Computed values

Q: What does r2SCAN give for trigonal ordered ZnS0.5Se0.5 (#156) (biaxially strained by -3.6% in the (0001) plane)?
A: The me* is 0.17 m₀.

Q: What does PBE give for tetragonal Cs5SrCaP3 (#119) (remark: doubtful)?
A: The me* is 0.44 m₀.